Relaxed structures from a DFT study of As substituting for Si at the Σ3 (112)[1-10] symmetric tilt grain boundary in diamond-cubic Si

They can include metastable forms and reference structures, such as a clean host or a free molecule. Learned potentials proposed many of the starting structures, and made any amorphous part.

A periodic cell (AsSi223, charge +1), relaxed in r2SCAN:
224
Lattice="11.549 9.4297 0 -3.8497 9.4297 0 0 0 31.8957" pbc="T T T"
Si -2.78 10.248 0.086
Si 0.859 10.245 0.084
Si 4.919 10.249 0.087
Si 8.558 10.245 0.084
Si 2.887 11.463 0.444
Si 10.586 11.463 0.443
Si -0.959 11.7 0.496
Si 6.74 11.7 0.496
Si 0.894 6.319 1.68
Si 4.879 6.32 1.676
Si -2.187 8.613 1.719
Si 0.267 8.615 1.728
Si 5.513 8.614 1.72
Si 7.966 8.615 1.729
Si 4.744 15.748 1.68
Si 8.729 15.749 1.676
Si -0.966 2.993 2.67
Si 2.889 3.18 2.692
Si 2.889 5.578 2.735
Si 2.884 12.423 2.67
Si 6.739 12.61 2.692
Si 6.738 15.008 2.735
Si -0.965 5.373 2.775
Si 2.884 14.803 2.775
Si 0.988 2.335 3.81
Si 0.935 11.763 3.823
Si 4.838 11.764 3.81
Si 8.634 11.764 3.823
Si -2.81 9.41 3.862
Si 0.878 9.408 3.884
Si 4.889 9.41 3.862
Si 8.578 9.408 3.884
Si 2.894 8.636 4.902
Si 6.744 18.065 4.902
Si -0.968 6.223 4.99
Si 6.731 6.223 4.989
Si 2.889 6.28 4.977
Si 6.739 15.709 4.977
Si -0.978 8.593 5.078
Si 6.721 8.593 5.078
Si 0.965 3.121 6.02
Si 0.957 12.545 6.039
Si 8.656 12.544 6.039
Si 4.815 12.55 6.02
Si 0.97 5.472 6.086
Si 4.801 5.469 6.099
Si 4.819 14.902 6.086
Si 8.651 14.899 6.1
Si -0.954 2.341 7.125
Si -0.974 11.754 7.133
Si 2.895 11.771 7.125
Si 6.725 11.754 7.133
Si 2.906 9.411 7.167
Si 10.606 9.411 7.167
Si -0.984 9.395 7.28
Si 6.716 9.395 7.279
Si 4.805 6.248 8.328
Si 0.968 6.26 8.308
Si 0.984 8.61 8.289
Si 8.684 8.609 8.289
Si 4.817 15.69 8.307
Si 8.654 15.678 8.329
Si -2.911 8.597 8.389
Si 4.788 8.597 8.388
Si -0.948 3.129 9.333
Si 2.871 3.124 9.336
Si 2.902 12.559 9.333
Si 6.721 12.554 9.336
Si -0.954 5.496 9.44
Si 2.877 5.488 9.449
Si 2.895 14.926 9.44
Si 6.726 14.918 9.45
Si 0.959 2.272 10.407
Si 0.964 11.742 10.358
Si 4.809 11.702 10.406
Si 8.663 11.742 10.358
Si 0.977 9.4 10.498
Si 8.678 9.4 10.497
Si -2.9 9.37 10.652
Si 4.802 9.371 10.651
Si -0.933 6.299 11.683
Si 2.852 6.299 11.69
Si 6.769 6.301 11.683
Si -0.89 8.663 11.747
Si 6.811 8.664 11.748
Si 6.704 15.729 11.689
Si 2.818 8.662 11.771
Si 10.515 8.662 11.774
Si 0.961 12.627 12.488
Si 8.661 12.627 12.485
Si 0.957 3.007 12.591
Si 4.812 12.437 12.591
Si 0.959 5.367 12.726
Si 4.812 5.516 12.703
Si 4.81 14.797 12.726
Si 8.661 14.946 12.706
Si 2.96 2.432 13.71
Si 2.81 11.861 13.712
Si 6.813 11.865 13.712
Si 10.506 11.863 13.714
Si -0.275 9.575 13.908
Si 2.188 9.576 13.913
Si 7.426 9.577 13.906
Si 9.89 9.575 13.918
Si 0.951 5.288 15.064
Si 4.809 5.438 15.058
Si 4.816 14.718 15.064
Si 8.66 14.869 15.056
Si -1.014 4.036 15.466
Si 2.927 4.044 15.458
Si 2.841 13.474 15.456
Si 6.783 13.465 15.466
Si -0.867 8.618 16.018
Si 2.771 8.616 16.019
Si 6.846 8.622 16.021
Si 10.476 8.617 16.025
Si 0.952 7.164 16.438
Si 8.658 7.163 16.436
Si -2.894 7.397 16.388
Si 4.812 7.407 16.372
Si -1.036 3.109 17.614
Si 2.914 3.089 17.597
Si 2.854 12.52 17.593
Si 6.803 12.541 17.618
Si -0.27 10.23 17.68
Si 2.18 10.234 17.67
Si 7.429 10.245 17.673
Si 9.884 10.243 17.665
Si 0.949 6.255 18.631
Si 4.814 6.511 18.624
Si 4.814 15.687 18.63
Si 8.659 15.866 18.612
Si 0.946 3.859 18.696
As 4.811 4.06 18.735
Si 4.818 13.291 18.696
Si 8.661 13.486 18.726
Si -0.945 7.09 19.775
Si 2.84 7.089 19.769
Si 6.782 7.096 19.785
Si -0.892 9.447 19.835
Si 10.503 9.449 19.808
Si 2.82 9.45 19.81
Si 6.818 9.456 19.829
Si 6.712 16.524 19.763
Si 0.945 0.789 20.859
Si 0.948 3.145 20.931
Si 4.809 10.221 20.861
Si 4.815 12.577 20.931
Si 8.662 12.633 20.938
Si 0.974 10.238 21.027
Si 8.675 10.262 21.034
Si 0.966 12.61 21.009
Si 2.857 3.964 22.044
Si -0.963 6.314 21.992
Si 2.883 6.315 21.981
Si 6.74 6.322 22
Si 6.731 13.388 22.044
Si 6.731 15.739 21.972
Si -0.961 3.96 22.056
Si 2.914 13.399 22.059
Si 0.965 7.104 23.089
Si 4.801 7.091 23.088
Si 8.675 7.106 23.092
Si -2.912 9.448 23.124
Si 4.792 9.451 23.127
Si 8.649 16.517 23.083
Si 0.981 9.466 23.243
Si 8.68 9.466 23.235
Si -0.991 10.248 24.247
Si 6.714 10.251 24.249
Si -0.96 3.182 24.284
Si 2.881 3.167 24.267
Si 2.91 10.261 24.349
Si 10.606 10.262 24.348
Si 2.889 12.61 24.289
Si 6.729 12.6 24.264
Si 0.975 6.308 25.294
Si 4.795 6.302 25.294
Si 4.825 15.737 25.294
Si 8.643 15.731 25.29
Si 0.968 3.943 25.405
Si 4.8 3.936 25.4
Si 4.821 13.372 25.407
Si 8.649 13.364 25.398
Si -0.968 7.118 26.314
Si 6.733 7.119 26.316
Si 2.886 7.16 26.365
Si 6.737 16.589 26.364
Si -0.981 9.46 26.456
Si 6.718 9.46 26.456
Si 2.895 9.49 26.613
Si 10.594 9.49 26.611
Si 0.994 3.133 27.645
Si 0.928 12.561 27.642
Si 4.842 12.562 27.647
Si 8.627 12.561 27.641
Si -2.819 10.199 27.731
Si 0.884 10.197 27.707
Si 4.881 10.199 27.733
Si 8.584 10.197 27.708
Si -0.964 6.233 28.442
Si 6.735 6.233 28.443
Si 2.886 6.424 28.55
Si 6.736 15.854 28.549
Si -0.965 3.915 28.661
Si 2.886 4.065 28.684
Si 2.885 13.344 28.663
Si 6.736 13.494 28.683
Si -2.81 6.998 29.668
Si 0.883 6.997 29.667
Si 4.889 6.998 29.669
Si 4.733 16.426 29.667
Si -2.194 9.286 29.877
Si 0.271 9.286 29.869
Si 5.506 9.286 29.878
Si 7.97 9.286 29.869
Si -0.962 3.994 31.012
Si 2.887 4.147 31.021
Si 2.887 13.424 31.013
Si 6.737 13.577 31.021
Si 0.916 5.396 31.422
Si 4.858 5.395 31.421
Si 4.766 14.825 31.422
Si 8.708 14.824 31.42

A periodic cell (AsSi223, charge +1), relaxed in r2SCAN:
224
Lattice="11.549 9.4297 0 -3.8497 9.4297 0 0 0 31.8957" pbc="T T T"
Si -2.781 10.249 0.084
Si 0.857 10.246 0.082
Si 4.918 10.249 0.084
Si 8.557 10.246 0.083
Si 2.886 11.464 0.441
Si 10.586 11.464 0.443
Si -0.961 11.701 0.493
Si 6.738 11.701 0.494
Si 0.893 6.319 1.678
Si 4.878 6.32 1.674
Si -2.189 8.615 1.719
Si 0.266 8.616 1.726
Si 5.511 8.615 1.717
Si 7.965 8.616 1.727
Si 4.743 15.749 1.678
Si 8.728 15.75 1.675
Si -0.966 2.994 2.67
Si 2.888 3.181 2.689
Si 2.887 5.579 2.732
Si 2.883 12.423 2.667
Si 6.737 12.611 2.691
Si 6.737 15.009 2.733
Si -0.966 5.373 2.773
Si 2.884 14.803 2.771
Si 0.988 2.336 3.812
Si 0.934 11.763 3.818
Si 4.836 11.764 3.81
Si 8.633 11.764 3.821
Si -2.811 9.41 3.862
Si 0.876 9.408 3.882
Si 4.889 9.41 3.86
Si 8.576 9.408 3.883
Si 2.893 8.636 4.899
Si 6.742 18.065 4.902
Si -0.97 6.222 4.989
Si 6.732 6.223 4.986
Si 2.887 6.28 4.974
Si 6.738 15.709 4.975
Si -0.979 8.592 5.077
Si 6.72 8.592 5.077
Si 0.963 3.122 6.023
Si 0.956 12.545 6.034
Si 4.816 12.55 6.021
Si 8.655 12.543 6.037
Si 0.97 5.474 6.086
Si 4.8 5.469 6.094
Si 4.819 14.901 6.084
Si 8.649 14.898 6.098
Si -0.971 11.749 7.129
Si 2.892 11.767 7.12
Si 6.726 11.752 7.133
Si 10.592 11.769 7.126
Si 2.907 9.407 7.165
Si 10.604 9.409 7.167
Si -0.988 9.391 7.279
Si 6.717 9.393 7.278
Si 4.805 6.248 8.321
Si 0.962 6.259 8.31
Si 0.983 8.611 8.287
Si 8.683 8.608 8.292
Si 4.821 15.688 8.305
Si 8.652 15.674 8.327
Si -2.914 8.593 8.39
Si 4.789 8.597 8.387
Si -0.955 3.126 9.333
Si 2.854 3.127 9.333
Si 2.917 12.565 9.328
Si 6.725 12.552 9.335
Si -0.958 5.493 9.443
Si 2.878 5.492 9.444
Si 2.895 14.93 9.434
Si 6.726 14.917 9.453
Si 0.965 11.719 10.303
Si 0.951 2.263 10.407
Si 4.815 11.695 10.406
Si 8.66 11.735 10.367
Si 0.977 9.378 10.51
Si 8.677 9.392 10.501
Si -2.905 9.362 10.654
Si 4.806 9.364 10.651
Si -0.939 6.293 11.686
Si 2.839 6.29 11.686
Si 6.781 6.296 11.678
Si 6.706 15.726 11.691
Si -0.897 8.658 11.755
Si 2.828 8.659 11.782
Si 6.81 8.664 11.761
Si 10.512 8.659 11.785
As 0.961 12.626 12.481
Si 8.661 12.624 12.492
Si 0.947 3.012 12.584
Si 4.821 12.444 12.584
Si 0.951 5.369 12.741
Si 4.812 5.567 12.73
Si 4.815 14.8 12.741
Si 8.658 14.943 12.718
Si 2.928 2.418 13.75
Si 6.814 11.862 13.728
Si 10.505 11.859 13.731
Si 2.842 11.847 13.751
Si -0.275 9.558 13.919
Si 2.186 9.56 13.928
Si 7.425 9.571 13.923
Si 9.89 9.569 13.932
Si 0.95 5.286 15.075
Si 4.808 5.432 15.079
Si 4.815 14.717 15.076
Si 8.657 14.867 15.066
Si -1.016 4.034 15.481
Si 2.923 4.042 15.486
Si 2.844 13.472 15.485
Si 6.781 13.463 15.482
Si -0.867 8.619 16.041
Si 2.775 8.616 16.043
Si 6.841 8.617 16.036
Si 10.474 8.613 16.039
Si 0.953 7.163 16.448
Si -2.895 7.395 16.397
Si 4.811 7.403 16.4
Si 8.655 7.16 16.453
Si -1.036 3.109 17.631
Si 2.95 3.11 17.638
Si 2.817 12.539 17.635
Si 6.8 12.541 17.636
Si -0.27 10.245 17.686
Si 2.182 10.247 17.678
Si 7.427 10.245 17.685
Si 9.881 10.245 17.674
Si 0.954 6.253 18.646
Si 4.811 6.437 18.627
Si 4.806 15.681 18.648
Si 8.66 15.867 18.624
Si 0.953 3.854 18.69
Si 4.81 4.057 18.731
Si 4.809 13.283 18.692
Si 8.66 13.487 18.731
Si -0.941 7.098 19.779
Si 2.856 7.097 19.765
Si 6.761 7.098 19.779
Si -0.884 9.453 19.842
Si 2.807 9.451 19.82
Si 6.816 9.453 19.841
Si 10.504 9.451 19.817
Si 6.707 16.526 19.766
Si 0.949 0.796 20.859
Si 0.956 3.153 20.933
Si 4.802 10.225 20.861
Si 0.963 12.636 20.947
Si 4.805 12.581 20.934
Si 8.662 12.637 20.945
Si 0.973 10.267 21.036
Si 8.673 10.267 21.036
Si 2.875 3.959 22.042
Si -0.961 6.317 21.995
Si 2.88 6.311 21.976
Si 6.737 6.316 21.996
Si 6.725 13.389 22.042
Si 6.73 15.74 21.976
Si -0.957 3.963 22.055
Si 2.893 13.392 22.056
Si 0.969 7.107 23.089
Si 4.799 7.091 23.082
Si 8.668 7.107 23.089
Si -2.911 9.451 23.124
Si 4.788 9.451 23.126
Si 8.648 16.52 23.081
Si 0.979 9.466 23.238
Si 8.678 9.466 23.237
Si -0.989 10.252 24.246
Si 6.71 10.252 24.247
Si -0.96 3.184 24.284
Si 2.877 3.172 24.263
Si 2.906 10.264 24.346
Si 10.606 10.264 24.346
Si 2.889 12.613 24.285
Si 6.726 12.602 24.263
Si 0.974 6.308 25.292
Si 4.793 6.303 25.289
Si 4.823 15.738 25.292
Si 8.643 15.733 25.288
Si 0.968 3.943 25.406
Si 4.798 3.936 25.396
Si 4.818 13.373 25.406
Si 8.648 13.366 25.395
Si -0.969 7.12 26.313
Si 6.73 7.12 26.313
Si 2.885 7.16 26.362
Si 6.735 16.59 26.362
Si -0.983 9.462 26.454
Si 6.716 9.461 26.454
Si 2.893 9.492 26.61
Si 10.593 9.492 26.61
Si 0.991 3.134 27.645
Si 0.927 12.563 27.639
Si 4.841 12.564 27.645
Si 8.626 12.563 27.638
Si -2.821 10.201 27.73
Si 0.883 10.199 27.705
Si 4.879 10.201 27.73
Si 8.582 10.199 27.705
Si -0.966 6.235 28.441
Si 6.733 6.235 28.441
Si 2.885 6.426 28.547
Si 6.735 15.855 28.547
Si -0.967 3.916 28.661
Si 2.885 4.066 28.682
Si 2.883 13.346 28.66
Si 6.735 13.496 28.682
Si -2.812 6.999 29.668
Si 0.883 6.998 29.666
Si 4.887 6.999 29.668
Si 4.732 16.428 29.666
Si -2.195 9.287 29.875
Si 0.269 9.287 29.866
Si 5.505 9.287 29.874
Si 7.969 9.287 29.866
Si -0.964 3.995 31.011
Si 2.886 4.149 31.019
Si 2.885 13.425 31.01
Si 6.736 13.579 31.019
Si 0.914 5.397 31.42
Si 4.857 5.396 31.419
Si 4.764 14.826 31.42
Si 8.706 14.826 31.42

A periodic cell (AsSi223, charge +1), relaxed in r2SCAN:
224
Lattice="11.549 9.4297 0 -3.8497 9.4297 0 0 0 31.8957" pbc="T T T"
Si -2.78 10.249 0.083
Si 0.859 10.246 0.081
Si 4.919 10.249 0.083
Si 8.558 10.246 0.081
Si 2.887 11.464 0.441
Si 10.587 11.465 0.443
Si -0.959 11.7 0.492
Si 6.74 11.701 0.492
Si 0.894 6.319 1.677
Si 4.88 6.32 1.673
Si -2.186 8.615 1.717
Si 0.268 8.616 1.725
Si 5.513 8.615 1.716
Si 7.967 8.616 1.726
Si 4.744 15.749 1.677
Si 8.73 15.75 1.673
Si -0.964 2.994 2.671
Si 2.89 3.181 2.688
Si 2.889 5.579 2.731
Si 2.885 12.424 2.667
Si 6.741 12.611 2.688
Si 6.739 15.009 2.731
Si -0.964 5.374 2.773
Si 2.885 14.804 2.771
Si 0.991 2.335 3.811
Si 0.935 11.764 3.82
Si 4.839 11.765 3.806
Si 8.634 11.764 3.822
Si -2.809 9.41 3.86
Si 0.879 9.409 3.881
Si 4.89 9.411 3.858
Si 8.578 9.409 3.882
Si 2.895 8.636 4.897
Si 6.745 18.066 4.899
Si -0.967 6.224 4.988
Si 6.732 6.224 4.986
Si 2.89 6.28 4.973
Si 6.741 15.71 4.973
Si -0.977 8.594 5.077
Si 6.722 8.594 5.075
Si 0.969 3.12 6.023
Si 0.957 12.545 6.036
Si 8.657 12.545 6.039
Si 4.818 12.551 6.016
Si 0.972 5.472 6.084
Si 4.802 5.47 6.095
Si 4.821 14.903 6.081
Si 8.651 14.899 6.097
Si -0.953 2.341 7.125
Si -0.968 11.755 7.138
Si 2.897 11.77 7.117
Si 6.725 11.755 7.133
Si 2.907 9.41 7.163
Si 10.607 9.411 7.164
Si -0.984 9.395 7.279
Si 6.718 9.396 7.277
Si 4.804 6.249 8.324
Si 0.967 6.257 8.305
Si 0.985 8.606 8.284
Si 8.686 8.611 8.287
Si 4.821 15.691 8.301
Si 8.656 15.677 8.325
Si -2.911 8.596 8.388
Si 4.789 8.598 8.383
Si -0.948 3.129 9.332
Si 2.872 3.126 9.345
Si 2.902 12.566 9.322
Si 6.726 12.557 9.338
Si -0.954 5.495 9.44
Si 2.878 5.492 9.45
Si 2.898 14.931 9.432
Si 6.726 14.922 9.448
Si 0.958 2.271 10.41
Si 0.976 11.731 10.352
Si 4.802 11.695 10.393
Si 8.664 11.741 10.363
Si 0.975 9.389 10.495
Si 8.682 9.399 10.495
Si 4.812 9.366 10.65
Si -2.899 9.369 10.652
Si -0.934 6.295 11.683
Si 2.849 6.291 11.694
Si 6.769 6.308 11.672
Si -0.891 8.66 11.749
Si 6.714 15.734 11.686
Si 2.824 8.66 11.761
Si 6.819 8.671 11.753
Si 10.516 8.668 11.781
Si 0.91 12.647 12.466
Si 8.66 12.629 12.488
Si 0.95 3.009 12.591
Si 4.87 12.477 12.559
Si 0.955 5.367 12.736
Si 4.821 5.534 12.713
Si 4.809 14.828 12.733
Si 8.661 14.947 12.715
Si 2.948 2.435 13.73
As 2.811 11.874 13.716
Si 6.821 11.859 13.739
Si 10.502 11.866 13.728
Si 2.164 9.518 13.923
Si -0.296 9.572 13.917
Si 7.428 9.567 13.92
Si 9.892 9.575 13.929
Si 0.953 5.289 15.072
Si 4.788 5.446 15.059
Si 4.829 14.724 15.066
Si 8.662 14.872 15.063
Si -1.014 4.038 15.48
Si 2.92 4.037 15.483
Si 2.841 13.524 15.51
Si 6.789 13.466 15.484
Si -0.866 8.621 16.038
Si 2.782 8.619 16.049
Si 6.841 8.622 16.035
Si 10.476 8.618 16.036
Si 0.953 7.166 16.443
Si -2.894 7.398 16.396
Si 4.817 7.402 16.4
Si 8.654 7.166 16.453
Si -1.034 3.113 17.629
Si 2.948 3.116 17.636
Si 2.819 12.536 17.635
Si 6.803 12.544 17.636
Si -0.278 10.249 17.683
Si 2.173 10.249 17.676
Si 7.43 10.247 17.684
Si 9.883 10.248 17.674
Si 0.957 6.258 18.643
Si 4.812 6.443 18.627
Si 4.806 15.685 18.648
Si 8.661 15.87 18.623
Si 0.954 3.858 18.69
Si 4.808 4.063 18.727
Si 4.812 13.287 18.69
Si 8.662 13.49 18.731
Si -0.94 7.101 19.777
Si 2.856 7.101 19.764
Si 6.761 7.101 19.78
Si -0.885 9.456 19.84
Si 2.808 9.456 19.818
Si 6.818 9.456 19.84
Si 10.505 9.454 19.816
Si 6.709 16.529 19.765
Si 0.949 0.8 20.858
Si 0.955 3.156 20.932
Si 4.803 10.229 20.859
Si 0.965 12.64 20.944
Si 4.805 12.584 20.933
Si 8.663 12.639 20.945
Si 0.973 10.27 21.033
Si 8.674 10.27 21.035
Si 2.875 3.962 22.04
Si -0.961 6.319 21.993
Si 2.88 6.314 21.975
Si 6.738 6.319 21.996
Si 6.725 13.392 22.042
Si 6.73 15.743 21.975
Si -0.957 3.965 22.056
Si 2.894 13.394 22.056
Si 0.969 7.109 23.088
Si 4.799 7.093 23.081
Si 8.669 7.109 23.088
Si -2.911 9.453 23.123
Si 4.788 9.453 23.124
Si 8.649 16.523 23.08
Si 0.979 9.468 23.235
Si 8.678 9.468 23.236
Si -0.989 10.254 24.245
Si 6.71 10.254 24.246
Si -0.96 3.185 24.284
Si 2.878 3.174 24.261
Si 2.906 10.265 24.345
Si 10.605 10.266 24.345
Si 2.889 12.614 24.284
Si 6.726 12.603 24.263
Si 0.974 6.309 25.291
Si 4.793 6.304 25.288
Si 4.823 15.739 25.291
Si 8.643 15.734 25.287
Si 0.969 3.944 25.404
Si 4.799 3.937 25.395
Si 4.818 13.374 25.405
Si 8.648 13.367 25.395
Si -0.969 7.121 26.312
Si 6.731 7.12 26.313
Si 2.886 7.161 26.361
Si 6.736 16.591 26.361
Si -0.982 9.462 26.453
Si 6.717 9.462 26.453
Si 2.894 9.492 26.609
Si 10.593 9.492 26.609
Si 0.992 3.135 27.644
Si 0.927 12.563 27.638
Si 4.841 12.564 27.645
Si 8.626 12.563 27.638
Si -2.82 10.201 27.729
Si 0.883 10.199 27.704
Si 4.879 10.201 27.729
Si 8.583 10.199 27.704
Si -0.966 6.235 28.44
Si 6.733 6.235 28.44
Si 2.885 6.425 28.546
Si 6.735 15.855 28.546
Si -0.966 3.916 28.659
Si 2.885 4.066 28.681
Si 2.883 13.346 28.66
Si 6.735 13.496 28.681
Si -2.812 6.999 29.667
Si 0.883 6.998 29.665
Si 4.887 6.999 29.667
Si 4.733 16.428 29.665
Si -2.194 9.287 29.874
Si 0.27 9.287 29.865
Si 5.505 9.287 29.874
Si 7.97 9.287 29.865
Si -0.963 3.995 31.01
Si 2.887 4.149 31.018
Si 2.886 13.425 31.01
Si 6.737 13.579 31.018
Si 0.915 5.396 31.419
Si 4.857 5.396 31.418
Si 4.765 14.826 31.419
Si 8.707 14.826 31.418

A periodic cell (AsSi223, charge +1), relaxed in r2SCAN:
224
Lattice="11.549 9.4297 0 -3.8497 9.4297 0 0 0 31.8957" pbc="T T T"
Si -2.781 10.248 0.081
Si 0.858 10.245 0.078
Si 4.919 10.248 0.082
Si 8.557 10.245 0.079
Si 2.887 11.463 0.438
Si 10.585 11.463 0.438
Si -0.96 11.699 0.489
Si 6.739 11.7 0.492
Si 0.894 6.317 1.674
Si 4.879 6.319 1.671
Si -2.188 8.613 1.714
Si 0.266 8.614 1.723
Si 5.512 8.613 1.715
Si 7.966 8.614 1.724
Si 4.744 15.747 1.675
Si 8.728 15.748 1.671
Si -0.967 2.992 2.665
Si 2.889 3.179 2.685
Si 2.888 5.577 2.728
Si 2.884 12.422 2.665
Si 6.739 12.608 2.689
Si 6.738 15.007 2.73
Si -0.966 5.372 2.768
Si 2.884 14.801 2.769
Si 0.988 2.333 3.803
Si 0.935 11.762 3.817
Si 4.837 11.763 3.807
Si 8.635 11.762 3.82
Si -2.811 9.408 3.857
Si 0.878 9.407 3.879
Si 4.89 9.408 3.858
Si 8.577 9.407 3.881
Si 2.894 8.634 4.896
Si 6.744 18.063 4.898
Si -0.969 6.221 4.983
Si 6.732 6.221 4.984
Si 2.889 6.277 4.97
Si 6.738 15.707 4.972
Si -0.979 8.591 5.072
Si 6.721 8.591 5.074
Si 0.965 3.119 6.014
Si 0.958 12.543 6.033
Si 4.815 12.548 6.019
Si 8.656 12.542 6.038
Si 0.97 5.47 6.078
Si 4.801 5.467 6.093
Si 4.819 14.899 6.082
Si 8.651 14.897 6.095
Si -0.952 2.338 7.123
Si -0.973 11.751 7.123
Si 2.893 11.767 7.124
Si 6.726 11.751 7.131
Si 2.908 9.407 7.162
Si 10.604 9.407 7.164
Si -0.984 9.392 7.273
Si 6.717 9.392 7.276
Si 4.808 6.246 8.321
Si 0.966 6.257 8.3
Si 0.985 8.606 8.28
Si 8.683 8.605 8.288
Si 4.819 15.686 8.303
Si 8.653 15.673 8.325
Si -2.911 8.593 8.382
Si 4.789 8.595 8.384
Si -0.952 3.126 9.334
Si 2.872 3.127 9.324
Si 2.904 12.557 9.334
Si 6.723 12.551 9.334
Si -0.953 5.495 9.435
Si 2.877 5.49 9.44
Si 2.896 14.924 9.436
Si 6.726 14.915 9.448
Si 0.956 11.73 10.346
Si 0.968 2.258 10.391
Si 4.812 11.698 10.407
Si 8.662 11.734 10.361
Si 0.983 9.39 10.49
Si 8.676 9.391 10.496
Si -2.909 9.359 10.649
Si 4.808 9.367 10.648
Si -0.943 6.293 11.681
Si 2.855 6.3 11.678
Si 6.774 6.293 11.679
Si -0.89 8.66 11.73
Si 6.703 15.721 11.687
Si 2.823 8.663 11.769
Si 6.811 8.659 11.755
Si 10.51 8.655 11.779
Si 1.017 12.642 12.463
Si 8.664 12.623 12.485
Si 0.9 3.038 12.557
Si 4.822 12.437 12.588
Si 0.962 5.388 12.731
Si 4.809 5.528 12.71
Si 4.811 14.795 12.734
Si 8.656 14.941 12.714
As 2.962 2.439 13.708
Si 2.826 11.861 13.731
Si 6.818 11.86 13.721
Si 10.498 11.851 13.738
Si -0.247 9.511 13.911
Si 2.213 9.572 13.921
Si 7.424 9.568 13.917
Si 9.888 9.559 13.927
Si 0.938 5.287 15.064
Si 4.831 5.442 15.057
Si 4.814 14.714 15.07
Si 8.653 14.864 15.061
Si -1.022 4.03 15.481
Si 2.929 4.087 15.504
Si 2.849 13.462 15.481
Si 6.779 13.459 15.477
Si -0.871 8.615 16.043
Si 2.781 8.616 16.035
Si 6.842 8.614 16.031
Si 10.472 8.611 16.036
Si 0.962 7.164 16.443
Si 8.655 7.156 16.448
Si -2.9 7.391 16.394
Si 4.812 7.398 16.397
Si -1.038 3.107 17.63
Si 2.949 3.102 17.633
Si 2.821 12.54 17.631
Si 6.8 12.539 17.63
Si -0.259 10.241 17.68
Si 2.192 10.247 17.673
Si 7.426 10.242 17.681
Si 9.879 10.243 17.671
Si 0.954 6.252 18.642
Si 4.811 6.437 18.623
Si 4.806 15.679 18.644
Si 8.659 15.865 18.622
Si 0.952 3.853 18.683
Si 4.812 4.057 18.723
Si 4.81 13.282 18.69
Si 8.657 13.485 18.728
Si -0.942 7.097 19.773
Si 2.857 7.096 19.761
Si 6.761 7.096 19.776
Si -0.885 9.453 19.836
Si 2.809 9.45 19.816
Si 6.816 9.451 19.837
Si 10.504 9.45 19.814
Si 6.706 16.525 19.763
Si 0.949 0.796 20.854
Si 0.957 3.152 20.928
Si 4.803 10.224 20.857
Si 0.961 12.636 20.94
Si 4.806 12.58 20.931
Si 8.661 12.636 20.943
Si 0.974 10.266 21.03
Si 8.672 10.266 21.032
Si -0.956 3.962 22.05
Si 2.875 3.959 22.039
Si -0.961 6.317 21.991
Si 2.879 6.31 21.972
Si 6.737 6.315 21.992
Si 6.725 13.388 22.04
Si 6.729 15.74 21.973
Si 2.893 13.391 22.05
Si 0.969 7.107 23.085
Si 4.799 7.09 23.078
Si 8.668 7.106 23.085
Si 4.788 9.45 23.122
Si -2.911 9.451 23.12
Si 8.649 16.52 23.077
Si 0.979 9.466 23.232
Si 8.678 9.465 23.233
Si -0.989 10.252 24.242
Si 6.711 10.252 24.243
Si -0.959 3.183 24.279
Si 2.877 3.171 24.26
Si 2.906 10.264 24.342
Si 10.606 10.264 24.342
Si 2.888 12.613 24.28
Si 6.727 12.601 24.261
Si 0.974 6.307 25.289
Si 4.793 6.302 25.285
Si 4.823 15.737 25.289
Si 8.643 15.732 25.285
Si 0.968 3.943 25.402
Si 4.798 3.935 25.392
Si 4.817 13.372 25.402
Si 8.649 13.365 25.391
Si -0.969 7.119 26.31
Si 6.731 7.119 26.31
Si 2.885 7.16 26.359
Si 6.735 16.589 26.358
Si -0.982 9.461 26.45
Si 6.717 9.461 26.451
Si 2.893 9.491 26.606
Si 10.593 9.491 26.606
Si 0.992 3.133 27.642
Si 0.927 12.562 27.635
Si 4.841 12.563 27.642
Si 8.626 12.562 27.635
Si -2.82 10.2 27.726
Si 0.883 10.198 27.701
Si 4.879 10.2 27.727
Si 8.583 10.198 27.701
Si -0.966 6.234 28.438
Si 6.733 6.234 28.438
Si 2.885 6.425 28.543
Si 6.735 15.854 28.543
Si -0.966 3.915 28.657
Si 2.885 4.065 28.678
Si 2.883 13.345 28.657
Si 6.735 13.495 28.678
Si -2.812 6.998 29.664
Si 0.883 6.997 29.662
Si 4.887 6.998 29.664
Si 4.733 16.427 29.662
Si -2.194 9.285 29.871
Si 0.27 9.286 29.862
Si 5.505 9.286 29.872
Si 7.969 9.286 29.863
Si -0.964 3.994 31.007
Si 2.886 4.148 31.015
Si 2.886 13.424 31.007
Si 6.736 13.577 31.016
Si 0.915 5.395 31.416
Si 4.857 5.395 31.416
Si 4.765 14.825 31.417
Si 8.707 14.824 31.416
